Computed values

compound & space group & case & method & remark & result \\
\hline
α-Al$_2$O$_3$ & R$\bar{3}$c, no. 167 & Al-site C neighboring Al-site Zn, charge-state-specific ground-state geometry & hybrid DFT (HSE06) & the supercell may bias an open shell's anisotropy; not checked against measurements & (0/-1) charge transition level above the VBM at -1.5% hydrostatic volume change 5.147 eV; (0/-1) charge transition level above the VBM at +1.5% hydrostatic volume change 5.215 eV; defect level E(0/-1) − E$_v$, (001) biaxial strain of -2% 5.004 eV; defect level E(0/-1) − E$_v$, (001) biaxial strain of +2% 5.142 eV; ε(0/-1) − E$_{VBM}$ for the lowest-energy orientation under [100] uniaxial stress at -1% strain 5.147 eV; ε(0/-1) − E$_{VBM}$ for the lowest-energy orientation under [100] uniaxial stress at +1% strain 5.182 eV \\
AlN(10$\bar{1}$0) surface with each top-layer Al capped by one OH and each top-layer N by one H & - & band of the N-H stretch of weakly hydrogen-bonded NH bonded to three Al (one mode per cell) at the reacting site before the step O-H* + HfCl4 → O-HfCl3* + HCl, 0.9 nm² surface cell & r2SCAN+rVV10 & - & band position (harmonic approximation) 3338 cm^-1; harmonic freq. (deuterated, H → D) 2437 cm^-1 \\